With r2SCAN+rVV10, we obtain for rhombohedral LiClF₂ in R3̄m an average volume per atom of 13.2 Å^3/atom.

Calculations on hexagonal NaAu in P6₃/mmc with PBEsol yield an average volume per atom of 21.0 Å^3/atom.